Calculated properties

1. amorphous InGaZnO_x (In/Ga/Zn molar ratio 3/2/1), O atom (of a hydroxyl; neighbours Ga at 1.99 Å (which has 5 O), In at 2.25 Å (6 O), In at 2.28 Å (6 O); H at 1.008 Å; 1.01 Å from the defect) at interstitial H (charge +1; as a hydroxyl; nearest metals In at 2.6 Å, In at 2.6 Å, Ga at 2.6 Å, Ga at 2.7 Å and In at 3.0 Å): HSE06 on r²SCAN geometries (remark: such values missed their lab check; a learned potential made the glass) quadrupole coupling C_Q of ¹⁷O -4.19 MHz, field-gradient asymmetry η 0.78